* intermetallic CoPt4 [I4/m]: DFT-PBEsol theoretical band gap 0.00 eV
* In2Ge2S7 [Fd-3m]: MACE-MPA-0 (machine-learned potential) (remark: without LO-TO splitting) highest zone-center phonon 288 cm-1
* TiMnRhSn [F-43m]: optB88-vdW (remark: without LO-TO splitting) highest zone-center phonon 231 cm-1
* MgPb3SnS5 [R3m]: DFT-r2SCAN hole mass (harmonic mean over directions) 0.191 m_e
* Ba2Ir2CuRhB4 [C222]: PET-OMat-S (machine-learned potential) volume 17.5 Å³/atom
* Zr2In2N [R-3m]: DFT-HSE06 theoretical band gap 0.00 eV
* Tl3TaTe4 [I-43m]: DFT (LDA) formation energy -0.19 eV/atom
* LuCu4In [F-43m], +1.2% biaxial strain in the (001) plane: PET-MAD-S 1.6 (machine-learned potential) volume 15.0 Å³/atom
* B2PSb [R3m], pressurized to 8 GPa: CAM-B3LYP theoretical smallest direct gap 5.321 eV
* cadmium thorium bromide CdThBr6 [C2/m]: TASK theoretical band gap 4.41 eV
* Al4P3As [P-4m2]: DFT-HSE06 bulk modulus 87 GPa
* intermetallic Ti4TaMo3Al2 [P4mm]: DFT-r2SCAN resistivity from phonons at 300 K (in the basal plane) 29.72 μΩ cm, resistivity from phonons at 300 K (along c) 277.5 μΩ cm, electron-phonon coupling constant λ 0.684, electrons' mean free path at 300 K 3.208 nm
* Zr2Sn3S4Se6 [P3m1]: PET-OMat-S+D3(BJ) (machine-learned potential) formation energy -0.85 eV/atom
* PbBrCl [P21/m]: r2SCAN+rVV10 density 5.820 g/cm³, mean distance to the nearest neighbour 2.947 Å, mean distance from Cl to its 3 nearest neighbours 2.992 Å
* calcium indium lead bromide CaIn2PbBr6 [R3]: DFT-r2SCAN theoretical smallest direct gap 3.403 eV
* intermetallic Pd3Ag [Pm-3m], -0.75% (001) biaxial strain: EAM (force field) energy relative to the unstrained cell 0.691 meV/atom, mean in-plane stress, positive in tension -0.995 GPa
* intermetallic CaTiIr [P4/nmm]: DFT-PBEsol elastic constant C33 71.62 GPa, elastic constant C44 16.60 GPa, Drude plasma energy (mean over directions) 2.992 eV, Drude plasma energy (in the basal plane) 3.435 eV, Drude plasma energy (along c) 1.801 eV, resistivity times mean free path, ρλ (mean over directions) 14.57 10⁻¹⁶ Ω m²
* MgCd4Se2Te3 [R3m]: DFT-PBEsol elastic constant C13 30.34 GPa, elastic constant C33 70.02 GPa, elastic constant C44 11.63 GPa, Poisson's ratio (Hill average) 0.356, longitudinal speed of sound in a polycrystal 3.402 km/s, transverse speed of sound in a polycrystal 1.607 km/s
* magnesium titanium fluoride MgTiF6 [Fm-3m]: DFT-PBEsol Poisson's ratio (Hill average) 0.283, longitudinal speed of sound in a polycrystal 7.081 km/s, transverse speed of sound in a polycrystal 3.898 km/s, elastic Debye temperature 533.0 K
* rubidium lithium zinc selenide RbLiZnSe2 [I-4m2]: DFT-PBEsol bulk modulus 29 GPa
* Ga2Al3P4As [Imm2], at 4 GPa: DFT-r2SCAN volume 20.0 Å³/atom
* HgInPTe [R3m], lattice fixed to that of HgInPSe: DFT-PBEsol (remark: without LO-TO splitting) highest zone-center phonon 323 cm-1
* intermetallic Cu2Pt [Cmcm]: DFT-PBEsol volume 12.7 Å³/atom
* strontium cadmium tin oxide SrCdSn2O6 [R3]: WC theoretical band gap 1.62 eV
* intermetallic Ti4RhPd [P4/mmm], -3% (001) biaxial strain: DFT-PBEsol (remark: without LO-TO splitting) highest zone-center phonon 331 cm-1
* intermetallic MgNbCuNi [F-43m]: DFT-PBEsol formation energy -0.04 eV/atom
* Pb4Se3S [Pm-3m]: r2SCAN+SOC theoretical band gap 0.00 eV
* VTiSiC3 [P3m1], at 1.5 GPa: BEEF-vdW density of states within about 0.2 eV of the Fermi level 0.448 states/eV per atom
* GaAlNP [R3m], pressurized to 4 GPa: DFT (LDA) volume 14.7 Å³/atom
* TiMoSi4 [C2/m]: DFT-r2SCAN volume 13.7 Å³/atom
* RbSbCl3F [P1]: DFT-r2SCAN theoretical smallest direct gap 3.977 eV
* strontium magnesium gallium germanide SrMgGaGe2 [I-4m2]: PET-MAD-S 1.6 (machine-learned potential) lowest optical phonon at the zone centre (negative if imaginary) 89.37 cm⁻¹